| compound | system | theory | remark | Ga 1s binding energy shift in the initial-state approximation, relative to the Ga mean in the pristine film [eV] | defect-induced initial-state shift in the Ga 1s binding energy of the same atom [eV] |
|---|---|---|---|---|---|
| amorphous oxide of In and Ga in the atomic ratio 1:2 | Ga atom (bonded to 5 O; 3.38 Å from the defect) at interstitial H (charge -1; as a hydroxyl; nearest metals Ga at 2.4 Å, Ga at 2.4 Å, Ga at 2.5 Å, Ga at 2.7 Å and In at 2.9 Å) | r2SCAN meta-GGA | not checked against measurements; a learned potential made the glass; metals trap two of the electrons, and in HSE06 such forms are almost never as stable as charge +1; includes a lasting rearrangement of the glass; without the cell's charged background, about 0.2 eV higher per unit of positive charge; with the core hole its sign may differ | -0.14 | 0.05 |
| amorphous oxide of Ga and Zn in the atomic ratio 5:1 | Ga atom (bonded to 4 O; to 5 O without the defect; 3.95 Å from the defect) at an O vacancy (charge 0; the missing O was bonded to 2 Ga and 1 Zn; nearest metals Ga at 1.3 Å, Zn at 1.8 Å, Ga at 2.4 Å, Ga at 2.9 Å and Zn at 3.5 Å) | r2SCAN meta-GGA | not checked against measurements; a learned potential made the glass; with the core hole its sign may differ | -0.12 | 0.28 |
| a-In–Ga–Zn–O with cation ratio In:Ga:Zn = 1:4:1 | Ga atom (bonded to 4 O; 2.89 Å from the defect) at an O vacancy holding two H (charge 0; as two H on metals; the missing O was bonded to 1 In, 1 Ga and 1 Zn; nearest metals Ga at 1.7 Å, Zn at 2.1 Å, In at 2.3 Å, Ga at 3.3 Å and Ga at 3.7 Å) | r2SCAN meta-GGA | not checked against measurements; a learned potential made the glass; with the core hole its sign may differ | -0.08 | 0.18 |
| amorphous Ga2O3 | Ga atom (bonded to 6 O; 4.00 Å from the defect) at an O vacancy holding one H (charge -1; as H on metal; the missing O was bonded to 3 Ga; nearest metals Ga at 1.7 Å, Ga at 1.7 Å, Ga at 2.0 Å, Ga at 3.3 Å and Ga at 3.3 Å) | r2SCAN meta-GGA | not checked against measurements; a learned potential made the glass; metals trap two of the electrons; without the cell's charged background, about 0.2 eV higher per unit of positive charge; with the core hole its sign may differ | 0.04 | -0.05 |
| amorphous oxide of Ga and Zn in the atomic ratio 1:1 | Ga atom (bonded to 4 O; 3.23 Å from the defect) at an O vacancy holding one H (charge +1; as H on metal; the missing O was bonded to 2 Ga and 1 Zn; nearest metals Ga at 1.6 Å, Ga at 2.0 Å, Zn at 2.5 Å, Zn at 3.1 Å and Zn at 3.3 Å) | r2SCAN meta-GGA | not checked against measurements; a learned potential made the glass; without the cell's charged background, about 0.2 eV higher per unit of positive charge; with the core hole its sign may differ | -0.17 | -0.28 |
| a-In–Ga–Zn–O with cation ratio In:Ga:Zn = 3:2:1 | Ga atom (bonded to 4 O; 3.31 Å from the defect) at an O vacancy holding one H (charge -1; as H on metal; the missing O was bonded to 3 In; nearest metals In at 1.9 Å, In at 2.0 Å, In at 2.4 Å, In at 3.0 Å and Ga at 3.5 Å) | r2SCAN meta-GGA | not checked against measurements; a learned potential made the glass; metals trap two of the electrons, and in HSE06 such forms are almost never as stable as charge +1; without the cell's charged background, about 0.2 eV higher per unit of positive charge; with the core hole its sign may differ | 0.10 | 0.03 |
| amorphous Ga-Zn oxide (Ga:Zn = 1:2) | Ga atom (bonded to 4 O; 2.49 Å from the defect) at an O vacancy (charge +2; the missing O was bonded to 2 Ga and 2 Zn; nearest metals Zn at 2.1 Å, Ga at 2.2 Å, Ga at 2.5 Å, Zn at 2.6 Å and Zn at 3.1 Å) | r2SCAN meta-GGA | not checked against measurements; a learned potential made the glass; includes a lasting rearrangement of the glass; without the cell's charged background, about 0.2 eV higher per unit of positive charge; with the core hole its sign may differ | 0.56 | 0.59 |
| amorphous Ga-Zn oxide (Ga:Zn = 2:1) | Ga atom (bonded to 4 O; 3.85 Å from the defect) at an O vacancy holding one H (charge -1; as H on metal; the missing O was bonded to 2 Ga and 1 Zn; nearest metals Ga at 1.8 Å, Ga at 1.9 Å, Ga at 3.1 Å, Ga at 3.1 Å and Zn at 3.3 Å) | r2SCAN meta-GGA | not checked against measurements; a learned potential made the glass; metals trap two of the electrons; without the cell's charged background, about 0.2 eV higher per unit of positive charge; with the core hole its sign may differ | 0.34 | 0.15 |
| amorphous In-Ga oxide (In:Ga = 1:1) | Ga atom (bonded to 4 O; 3.40 Å from the defect) at interstitial H (charge -1; as H on metal; nearest metals In at 1.8 Å, In at 2.2 Å, In at 2.5 Å, Ga at 3.0 Å and Ga at 3.2 Å) | r2SCAN meta-GGA | not checked against measurements; a learned potential made the glass; usually not the lowest form at this charge; without the cell's charged background, about 0.2 eV higher per unit of positive charge; with the core hole its sign may differ | 0.27 | -0.20 |